Simulation summary

1. Ga5SnSb3Te [P1]: hybrid DFT (HSE06) theoretical band gap 0.76 eV